hydroxylated (101) face of α-cristobalite SiO₂ with 4.9 OH nm⁻² present as single silanols, band of the bend of OH bonded to Si (mixed with the Si-O stretch of OH bonded to Si; the higher in wavenumber of 2 such; 2 modes per cell) at the reacting site after the step Zn-O-H* + HfCl4 → Zn-O-HfCl3* + HCl (earlier: ZnMe2 binds at O-H and loses Me as CH4, then H2O replaces the grafted group's Me with OH, releasing CH4), 1.6 nm² cell by r2SCAN+rVV10 (remark: such values missed their lab check in r2SCAN+rVV10; the product may have lower forms) → harmonic wavenumber (intensity-weighted mean) 972 cm-1
pristine m-HfO₂(-111) surface, gain peak (mostly the antisymmetric deformation of CH3 bonded to N; the lower in wavenumber of 2 such) in the infrared difference spectrum (after less before, reacting groups only, field normal to the surface, 20 cm-1 line width) of the step SiMe2(NMe2)2 → SiMe2(NMe2)* + NMe2*, 1.3 nm² cell by r2SCAN+rVV10 (remark: such values missed their lab check in r2SCAN+rVV10; the product may have lower forms) → harmonic wavenumber 1470 cm-1
zinc-blende InP, beryllium–phosphorus complex (Be_In–P_In), charge +1, Cs symmetry, local vibrational mode: the 3rd highest of 14 found about its light atoms by RPBE at r2SCAN's lattice (remark: further local modes may be missing; the cell may be too small) → harmonic wavenumber (64-site cell, one k-point) 385 cm-1
amorphous Al₂O₃ surface with 7.2 OH groups per nm², band of the Al-O stretch of OH bonded to Al (mixed with the bend of OH bonded to Al; the 2nd highest in wavenumber of 3 such; one mode per cell), 1.1 nm² cell by rev-vdW-DF2 (remark: such values missed their lab check in r2SCAN+rVV10; one small patch, and a learned potential made the glass) → harmonic wavenumber 769 cm-1
H-terminated Si(100)-(2×1) (one H per dimer atom), band of the C-C stretch of CH bonded to two C (mixed with the bend of CH bonded to two C; 2 modes per cell) at the reacting site after the step Si-H* + Ir(acac)3 → Si-Ir(acac)2* + Hacac, 1.2 nm² cell by rev-vdW-DF2 (remark: the product may have lower forms) → harmonic wavenumber (intensity-weighted mean) 1506 cm-1
wurtzite GaN, germanium–phosphorus complex (Ge_Ga–P_N), charge +1, Cs symmetry, local vibrational mode: the 3rd highest of 3, in a phonon gap by HSE06 at r2SCAN's lattice (remark: its lab check passed, but had no case like this) → harmonic wavenumber 466 cm-1
4H-SiC, phosphorus–phosphorus complex (P_C–P_Si), 4H polytype, charge 0, Cs symmetry, local vibrational mode: the highest of 3, mostly of atoms other than the defect's P, in a phonon gap by RPBE at r2SCAN's lattice (remark: its lab check passed, but had no case like this) → harmonic wavenumber 713 cm-1
β-Si₃N₄(0001) functionalized with NH₂ at 6.0/nm² and NH at 6.0/nm², band of the skeletal bend at C bonded to O and Ru (mixed with the antisymmetric Ru-C stretch of C bonded to O and Ru; skeletal bend at Ru bonded to six C and N; the lower in wavenumber of 2 such; one mode per cell) at the reacting site after the step Ru(chd)(CO)3 → Ru(chd)(CO)2* + CO (chd = 1,3-cyclohexadiene), 1.5 nm² cell by DFT-PBEsol (remark: such values missed their lab check in r2SCAN+rVV10; the product may have lower forms) → harmonic wavenumber 451 cm-1